First-principles data

Ga<sub>7</sub>BN<sub>8</sub> (Cm, No. 8) | Boltzmann equation in r²SCAN | ratio of κ<sub>L</sub> in the most conductive direction to that in the least conductive at 300 K (Boltzmann transport, r²SCAN): 1.15 | κ<sub>lat</sub> along the lowest-conductivity axis (T = 300 K, BTE, r²SCAN): 45.87 W/mK | r2SCAN Boltzmann-equation mean phonon linewidth relative to frequency at 300 K: 0.52 % | average lattice thermal conductivity at 300 K from the Boltzmann transport equation with r2SCAN: 49.17 W/mK | average lattice thermal conductivity at 300 K for a grain size of 20 nm (r2SCAN): 8.1 W/mK
ZnCo3S4 (P-4m2) | r²SCAN | net spin moment: 0.00 μB/atom
CaMgZn4N4 (P-3m1), (01-11) surface | r²SCAN | surface formation energy: 1.06 J/m^2
SeO<sub>2</sub> (P4<sub>2</sub>/mbc, No. 135) | Boltzmann equation in r²SCAN+rVV10 | off-diagonal fraction κ<sub>OD</sub>/κ<sub>L</sub> at 300 K (BTE, r2SCAN): 13.25 % | ratio of κ<sub>L</sub> in the most conductive direction to that in the least conductive at 300 K (Boltzmann transport, r²SCAN): 2.88 | κ<sub>lat</sub> along the lowest-conductivity axis (T = 300 K, BTE, r²SCAN): 1.45 W/mK | r2SCAN Boltzmann-equation mean phonon linewidth relative to frequency at 300 K: 3.14 % | isotropically averaged lattice contribution to the thermal conductivity at 300 K (vdW-corrected r2SCAN): 2.4 W/mK
NaCaCu2H6 (P4/mmm) | r²SCAN | 300 K resistivity of 8-nm-wide square nanowires from r2SCAN, corrected for spin-orbit interaction where applicable: 19.0 μΩ·cm | τ<sub>Drude</sub> (300 K, r2SCAN, SOC-corrected where applicable): 23.0 fs | phonon-limited resistivity at 77 K from the Ziman formula (r2SCAN, including any spin-orbit correction): 0.44 μΩ·cm | Drude plasma frequency from r2SCAN, SOC-corrected where applicable: 4.81 eV | temperature coefficient of resistivity (TCR) due to electron-phonon scattering at 300 K: 0.734 % per K | r2SCAN electrical resistivity anisotropy ratio (max/min, including any SOC correction): 1.06
Li<sub>4</sub>UO<sub>2</sub>N<sub>2</sub> (Im-3m, No. 229) | HSE06 | net spin moment: 0.00 μB/atom
RbB<sub>2</sub>AsO<sub>6</sub> (Pna2<sub>1</sub>, No. 33) | r²SCAN | B<sub>0</sub>: 28 GPa
Ba<sub>3</sub>Ir<sub>2</sub>O<sub>9</sub>(10-14) surface (R-3c, No. 167) | r²SCAN | surface formation energy: 0.67 J/m^2